Simulation summary

monoclinic hafnium oxide (space group P21/c, no. 14), (V_{O}–S_{O}) defect complex, at O sites with 3 Hf neighbors (average 2.08 Å) and 3 Hf neighbors (average 2.08 Å), spin moment 0 μB in the +2 charge state and 1 μB in the +1 charge state, with the +1 charge state in a metastable structure / r2SCAN meta-GGA (remark: it has rearranged away from the named sites; such energies were too low in their lab check) / Eem for electron capture at q = +2 (vertical, if radiative): 0.16 eV / vertical electron photoionization energy of the defect in charge state +1: 2.15 eV